- amorphous InGaZnO$_4$ with a low mass density of 5.24 g cm⁻³, H atom (of a hydroxyl; nearest O at 0.969 and 2.64 Å; its O has Zn at 2.03 Å (which has 4 O), Zn at 2.05 Å (4 O), In at 2.15 Å (5 O)) at an O vacancy holding two H (charge +2; as one H on metal and a hydroxyl; the missing O was bonded to 2 Ga and 1 Zn; nearest metals Ga at 1.8 Å, Zn at 2.0 Å, Ga at 2.7 Å, Zn at 3.1 Å and Zn at 3.6 Å): LAK on r2SCAN geometries (remark: such values missed their lab check, which had only other elements; a learned potential made the glass) quadrupole coupling C_Q of ²H 0.292 MHz, field-gradient asymmetry η 0.04